First-principles data

HSE06 predicts that Al on Hf's site next to Ti on Hf's site in HfO2 (space group Pca21) (charge 0, spin 1/2, about C1 symmetry, nucleus: Hf with 7 O at 2.06 to 2.32 Å, 3.54 Å from the atom with the most spin) (remark: a lower, rearranged state exists; the electron may be partly the host's own; the isotropic part lacks core polarization) has a Hf-177 isotropic HFCC of -4.43 MHz and a ¹⁷⁷Hf anisotropic hyperfine parameter b (A∥ = a + 2b) of 0.28 MHz.